First-principles data

1. wurtzite gallium nitride (P6₃mc, #186), Wᵢ defect, charge +1, spin 1/2, about Cs symmetry, nucleus: Ga with 4 N at 1.89 to 1.98 Å and 1 W at 2.71 Å, 2.71 Å from the atom with the most spin: DD-PBE0 on HSE06 geometries (remark: the isotropic part lacks core polarization) isotropic ⁶⁹Ga hyperfine coupling a -13.6 MHz, axial ⁶⁹Ga hyperfine coupling b (A∥ = a + 2b) 2.53 MHz